Q: What does PBEsol+DMFT give for a Pb_Al center (next to 4 Co and 4 Fe) in Al₄CoFe₃ (No. 123) (substituted fraction x = 1/16)?
A: The largest persistent d-electron local moment in the paramagnet is 0.623 μB and the largest equal-time local magnetic moment of any d shell is 1.740 μB.